Calculated properties

orthorhombic HMnO₂ (space group Pmn2₁)
functional: r2SCAN+rVV10
remark: not the ground state
magnetization M: 1.00 Bohr magnetons per atom

L10 PtNi (space group P4/mmm)
functional: r²SCAN
calculated Eg: 0.00 eV
experimental value: Pt0.5Ni0.5 (alloy, disordered fcc, Fm-3m): band gap 0 eV (a metal, no gap)

tetragonal ordered GaP₀.₇₅As₀.₂₅ (space group P4̄m2), -0.8% biaxial strain in the (001) plane
functional: HSE06@PBE
calculated smallest direct gap: 2.145 eV

CsCNTe (space group Pnma)
functional: HSE06@PBE
calculated smallest direct gap: 3.998 eV